{"formula": "YSc2Hf3N6", "sg": "C2/m", "xc": "PET-OMAD-S (machine-learned potential)", "lowest zone-center optical phonon frequency (negative if imaginary) [cm⁻¹]": 140.0}
{"formula": "Bi4 P3 Se1", "sg": "Pm", "xc": "PBEsol", "lowest zone-center optical phonon frequency (negative if imaginary) [cm⁻¹]": 39.88}
{"formula": "C1 Mn2 Si2 Ta2", "sg": "I4/mmm", "xc": "PET-OMat-S (machine-learned potential)", "lowest zone-center optical phonon frequency (negative if imaginary) [cm⁻¹]": 41.22}
{"formula": "Mn2PtPdNi2", "sg": "P4/mmm", "xc": "PBEsol", "lowest zone-center optical phonon frequency (negative if imaginary) [cm⁻¹]": 81.03}
{"formula": "Rb2SrF2I2", "sg": "I4/mmm", "xc": "PBEsol+D3", "lowest zone-center optical phonon frequency (negative if imaginary) [cm⁻¹]": 38.38}
{"formula": "Al1 Cu3 Ni3 Rh1", "sg": "R3m", "xc": "MACE-MPA-0 (machine-learned potential)", "lowest zone-center optical phonon frequency (negative if imaginary) [cm⁻¹]": 86.45}
{"formula": "K2 Pd1 S2", "sg": "Pbam", "xc": "PBEsol", "lowest zone-center optical phonon frequency (negative if imaginary) [cm⁻¹]": 48.29}
{"formula": "Au2 Mg1 Mn1", "sg": "Fm-3m", "xc": "SevenNet-l3i5 (machine-learned potential)", "lowest zone-center optical phonon frequency (negative if imaginary) [cm⁻¹]": 62.86}